Simulation summary

formula  symmetry  case  theory  result
In4Zn5As4Te5  Imm2, no. 44  (010) facet  r2SCAN+rVV10  surface energy 0.43 J/m2
Ba5Ta4O15  P-3m1  (0001) surface  DFT-r2SCAN  IP 4.97 eV